Formula  Symmetry  System  Functional  Remark  Result
NbW3S4Se4  P3m1  neutral W vacancy (site 2 of 3), 36-atom cell  LAK  -  DOS near E_F (about ±0.4 eV) 0.338 states/eV per atom
Ge3C  P63mc  neutral Ge vacancy (next to 1 C), 32-atom cell  DFT-r2SCAN  doubtful  DOS near E_F (about ±0.4 eV) 0.182 states/eV per atom
rhombohedral ordered Sn0.25Si0.25Ge0.5  R3m  biaxially strained by +3% in the (0001) plane ({111} in cubic notation)  DFT-PBE  -  DOS near E_F (about ±0.4 eV) 0.096 states/eV per atom
covellite copper(II) sulphide  P63/mmc  neutral Cu monovacancy (V_Cu) (3-fold site), 36-atom host supercell  DFT-r2SCAN  -  DOS near E_F (about ±0.4 eV) 0.382 states/eV per atom
C15 SrIr2  -  neutral Ir monovacancy (V_Ir), 24-atom host supercell  DFT (LDA)  -  DOS near E_F (about ±0.4 eV) 0.946 states/eV per atom
CaF2-type cobalt disilicide  -  Pt on the Co site (Pt_Co), 1/8 substitution  r2SCAN+rVV10  -  DOS near E_F (about ±0.4 eV) 0.276 states/eV per atom
hexagonal ZrMoS4  P-6m2  neutral Mo antisite on the S site (Mo_S) (next to 3 Mo), 24-atom host supercell  GFN1-xTB (tight binding)  doubtful: it relaxed to a cell whose proportions differ from the given one's by over 8%  DOS near E_F (about ±0.4 eV) 0.470 states/eV per atom
trigonal NiTeSe  P3m1  Fe on the Ni site (Fe_Ni), 1/9 substitution  r2SCAN+rVV10  -  DOS near E_F (about ±0.4 eV) 0.484 states/eV per atom; spin polarization near E_F -3.52 %; largest on-site spin moment 2.654 Bohr magnetons
YNi4B  P6/mmm  Sc substituting for Y (18-fold site), 25% Sc  DFT-PBEsol  -  DOS near E_F (about ±0.4 eV) 0.553 states/eV per atom
IrNiSi2  Pmm2  Sn substituting for Si (site 4 of 6), 16.7% Sn  DFT-PBE  -  DOS near E_F (about ±0.4 eV) 0.350 states/eV per atom
A15 Mo3Si  Pm-3n  neutral Mo vacancy, 32-atom cell  DFT-PBE  -  DOS near E_F (about ±0.4 eV) 0.536 states/eV per atom
Zr2TaTiSi8  Cm  -  SCAN  -  DOS near E_F (about ±0.4 eV) 0.329 states/eV per atom